Computed values

## ferroelectric orthorhombic hafnium dioxide, silicon substituting for hafnium next to an oxygen monovacancy, charge +1, spin 1/2, on the O site with 4 Hf at a mean 2.18 Å, about C1 symmetry, nucleus: Hf with 7 O at 2.06 to 2.24 Å, 3.77 Å from the atom with the most spin
PBEsol on HSE06 geometries results
remark: hardly checked against measurements for such a metal; the electron may be partly the host's own; the orbital term is left out, and may be large; the isotropic part lacks core polarization
¹⁷⁷Hf Fermi contact hyperfine interaction: 14.0 MHz
dipolar ¹⁷⁷Hf hyperfine coupling constant T (A∥ = a_iso + 2T): 0.56 MHz